Calculated properties

[r²SCAN+SOC] Pt2Ga2Al (space group P-3m1, No. 164), (0001) surface, 10.3 Å thick film: work function = 4.45 eV